Simulation summary

* α-antimony telluride, erbium at the antimony position: r²SCAN+rVV10 Bader charge of the Er atom in charge state 0 1.73 e